{"compound": "transition state for the gas-phase protolysis reaction RhCl3 + HCOOH → Rh(HCOO)Cl2 + HCl", "system": "along the triplet reaction coordinate", "method": "ωB97X-D3(BJ)", "magnitude of the imaginary frequency [cm-1]": 198, "total Hirshfeld charge on the first reactant's atoms [e]": 0.13, "net spin population on the first reactant's atoms": 1.91}
{"compound": "TS for the abstraction Zn(CH3)2 + OH → Zn(CH2)(CH3) + H2O in the gas phase", "system": "doublet pathway", "method": "ωB97X-D3(BJ)", "magnitude of the imaginary frequency [cm-1]": 1425, "Zn-O distance (additional bond between the two reactants) [Å]": 2.01, "Zn-O Mayer bond order (additional bond between the two reactants)": 0.45, "total Hirshfeld charge on the first reactant's atoms [e]": 0.21, "net spin population on the first reactant's atoms": 0.95}